{"formula": "C2H2 adsorbate on Ni2Al3(10-11), Al-terminated", "xc": "rev-vdW-DF2", "remark": "this method missed its lab check", "adsorption energy (negative if bound) [eV]": -2.91, "formation energy (against CH4(g) and H2(g)) [eV]": 1.60}